First-principles data

Formula  Symmetry  System  Functional  Remark  Result
VSn3SSe7  Cm  sheet, 2 layers  rVV10  -  mean distance to the closest neighbouring atom 2.624 Å; distance between the outermost atomic planes 9.743 Å; mean interlayer d-spacing 6.031 Å
La6Te3SeS2(010) surface  C2/m, monoclinic  12.9 Å thick film  DFT-r2SCAN  -  mean distance to the closest neighbouring atom 3.000 Å; separation of the film's two opposite outermost atomic planes 11.37 Å; smallest interatomic separation 2.893 Å
TaWMo4(100) surface  Cmmm, orthorhombic  4.5 Å thick film  DFT-r2SCAN  -  mean distance to the closest neighbouring atom 2.578 Å; separation of the film's two opposite outermost atomic planes 2.340 Å; smallest interatomic separation 2.556 Å
ScMo5  C2/m  (100) surface, 14.3 Å film  DFT-r2SCAN  -  mean distance to the closest neighbouring atom 2.619 Å; separation of the film's two opposite outermost atomic planes 12.91 Å; smallest interatomic separation 2.256 Å
TaNbC(11-20) surface  P3m1, trigonal  7.8 Å thick film  DFT-r2SCAN  -  mean distance to the closest neighbouring atom 2.119 Å; separation of the film's two opposite outermost atomic planes 6.130 Å; smallest interatomic separation 2.084 Å
GaAl2AsSb2  I-4m2  (100) surface, 4.2 Å film  DFT-HSE06  -  mean distance to the closest neighbouring atom 2.512 Å; separation of the film's two opposite outermost atomic planes 3.147 Å; smallest interatomic separation 2.383 Å
LaScNiP2(10-10) surface  P63mc, hexagonal  3.5 Å thick film  DFT-r2SCAN  -  mean distance to the closest neighbouring atom 2.403 Å; separation of the film's two opposite outermost atomic planes 4.474 Å; smallest interatomic separation 2.234 Å
NiSeO3  Pnma  (100) surface, 8.8 Å film  DFT-HSE06  not the ground state  mean distance to the closest neighbouring atom 1.777 Å; separation of the film's two opposite outermost atomic planes 7.846 Å; smallest interatomic separation 1.699 Å
Co3Ag(11-20) surface  P-6m2, hexagonal  3.9 Å thick film  DFT-PBEsol  -  mean distance to the closest neighbouring atom 2.361 Å; separation of the film's two opposite outermost atomic planes 3.002 Å; smallest interatomic separation 2.182 Å
PtNiAl2  -  (110) thin film, roughly 8 Å in thickness, outermost Al sites occupied by Ga  DFT-PBEsol  -  mean distance to the closest neighbouring atom 2.498 Å; distance between the outermost atomic planes 6.599 Å; distance from a substituted site to the nearest host atom in the film 2.570 Å
V3Mo(110) surface  Cmcm, orthorhombic  4.9 Å thick film  DFT-r2SCAN  -  mean distance to the closest neighbouring atom 2.281 Å; separation of the film's two opposite outermost atomic planes 3.399 Å; smallest interatomic separation 2.233 Å
CdO  -  (101) film, about 10 Å thick, with Hg for the outermost Cd  DFT-PBEsol  -  mean distance to the closest neighbouring atom 2.066 Å; distance between the outermost atomic planes 8.658 Å; distance from a substituted site to the nearest host atom in the film 1.987 Å